We ran r²SCAN + transition-state theory on H interstitial in amorphous In-Ga-Zn-O (In:Ga:Zn = 1:4:1) (174-atom sample no. 8) (remark: a learned potential made the glass; the activation energy is too high, to judge by measurements) and found that its activation energy Ea for diffusion of the defect with charge +1 between 100 and 400 °C is 1.45 eV and its log10 of the frequency factor D0 for diffusion in cm²/s, charge +1, 100–400 °C is -0.1.

When the gas-phase ligand exchange HfCl4 + SiH3N(CH3)2 → Hf(N(CH3)2)Cl3 + SiH3Cl is calculated with transition-state theory with Eckart tunneling on ωB97M-V//ωB97X-D3(BJ) (remark: not checked against measurements), the base-10 logarithm of the limiting high-pressure rate constant k∞ in cm³ molecule⁻¹ s⁻¹ at 100 °C is -18.9, the base-10 logarithm of the limiting high-pressure rate constant k∞ in cm³ molecule⁻¹ s⁻¹ at 200 °C is -18.1, the base-10 logarithm of the limiting high-pressure rate constant k∞ in cm³ molecule⁻¹ s⁻¹ at 300 °C is -17.6 and the base-10 logarithm of the limiting high-pressure rate constant k∞ in cm³ molecule⁻¹ s⁻¹ at 400 °C is -17.2.